Simulation summary

| crystal | space group | case | method | remark | result |
|---|---|---|---|---|---|
| bare Ru(0001) | - | reaction [C5H14NSi]* + Ru(acac)2(CO)2 → acac* + [C5H14NSi]Ru(acac)(CO)2* (Ru(acac)2(CO)2 = bis(acetylacetonato)dicarbonylruthenium) at a full inhibitor layer of (dimethylamino)trimethylsilane (bound by SiMe3(NMe2) → SiC5H14N* + ½ H2; 1.9 per nm²), 1.57 nm² cell, gas at 10 Pa | transition-state theory on rev-vdW-DF2//r2SCAN+rVV10 | not checked against measurements; from a constrained structure, not a true saddle; with estimated vibrations | log10 of the forward rate constant from the adsorbed state (s⁻¹) at 250 °C -30.5 |
| α-Al2O3 | R-3c | Y on Al's site, neutral | DFT-r2SCAN | - | minimum principal value of the onsite force-constant tensor Φii of the yttrium atom 17.0 eV/Å²; intermediate principal value of the onsite force-constant tensor Φii of the yttrium atom 32.8 eV/Å²; on-site force constant of Y along the stiffest direction 32.8 eV/Å² |
| amorphous Al2O3 layer between (001)-oriented TaN electrodes with an additional 4.8 oxygen atoms per square nanometre | - | O atom (bonded to 1 Al at 1.75 Å and 1 Ta at 1.86 Å with an angle of 132°; 3.4 Å from the defect's centre; 2.0 Å into the amorphous Al2O3 from the electrode's outer plane) at an O vacancy (2.0 Å into the amorphous Al2O3 from the electrode's outer plane) in a stack | r2SCAN ΔSCF | atoms' shifts narrowly missed their lab check; one small model of the interface; the stack has a lower, rebuilt form; a lower structure may be missing; the oxide's binding energies are probably too high | oxygen 1s photoelectron binding energy Eb below the Fermi level, calibrated to one experimental reference line 530.92 eV |
| reaction Al(CH3CH(CH2)CH3)2* + TiCpCl3* → Al(CH3CH(CH2)CH3)2Cl* + TiCpCl2* on Al-terminated Al3Ti(110) | - | - | harmonic transition-state theory on RPBE//rev-vdW-DF2 | the program warned about an electronic state | log10 of the reverse rate constant in s⁻¹ at 300 °C, per site at unit coverages 5.9 |
| gas-phase dissociation Te(vinyl)Cl → Te(vinyl) + Cl | - | - | CCSD(T)//ωB97X-D3(BJ) | not checked against measurements | dissociation energy at 0 K 2.57 eV |
| polar orthorhombic (Pca21) HfO2 with Ba on 3.12% of the cation sites and compensating vacancies on 1.56% of the O sites | - | (111) film at -2% biaxial strain, one quasi-random Hf31BaO63 cell, uniform polarization reversal with the polar and spacer layers swapping roles | DFT-r2SCAN | not checked against measurements | barrier height for polarization switching 61.0 meV per formula unit; energy of the switched state referenced to the as-built state, dopants staying on the same sites 40.6 meV per formula unit; spontaneous polarization Ps (half the switched charge along c) 50.2 μC cm⁻² |
| Si | - | Ni_Si, net spin 0 μB at charge 0 and 1 μB at charge -1 | r2SCAN + one-dimensional multiphonon theory with HSE06 coupling | the spin is unsure; the carrier changes its orbital on the way; from an extrapolated curve; such values missed their lab check badly, and real capture can be far faster | σn(T = 300 K) for direct multiphonon capture of an electron at a defect of charge 0 5.2e-18 cm² |
| the aqueous cleavage of the Si-O bond of Si(OH)2F-OSiH3 (a cluster model of SiO2) by OH⁻ with N(CH3)4⁺ | - | 3 further explicit waters, etchant at 1 mol/L, its parts already together, an alternative to the lowest path found, associative path | ωB97M-V/C-PCM//B3LYP-D4 | this method missed its lab check | Gibbs energy of activation at 25 °C taken as the largest increase from the reactants or any preceding minimum 55.2 kJ/mol |
| H2O on Ta-ended bare θ-TaN(0001) | - | coverage 1.12 per nm², intact | r2SCAN+rVV10 | the surface is metastable, as it has a lower form; at best metastable, as a reacted form is lower in r2SCAN+rVV10 | Q_Bader(adsorbate), net -0.02 e; work function change upon adsorption -0.77 eV |
| the aqueous equilibrium [Ru(NH3)2(H2O)4]³⁺ ⇌ [Ru(NH3)2(OH)(H2O)3]²⁺ + H⁺ | - | - | PBE0-D3(BJ)/SMD//B3LYP-D4 with 12 explicit outer waters | the same calculation in ωB97M-V/SMD missed its lab check; the method's mean absolute error on like measurements is 2.2 log units | pKa value at 25 °C 1.0 |
| interstitial F at the coherent interface of C54 TiSi2(001) with O-terminated α-quartz SiO2(0001) | - | one solute atom per 0.59 nm², matched at 1:1 surface cells, rotated by 0.1°, SiO2 strained by -2.9% and -3.4%, with a the shortest axis and c the longest | DFT-r2SCAN | not checked against measurements; an idealized interface, with no sites tried inside the SiO2 | E_seg at the most stable site, relative to a bulk TiSi2 interstitial site (negative = bound) -3.74 eV |
| Au | Fm-3m | in shear on (001) along [100], other stresses relaxed | DFT-r2SCAN | - | min. phonon freq. (5.2% shear strain, small-supercell q-points, excl. Γ acoustic modes, imaginary if < 0) 1.17 THz |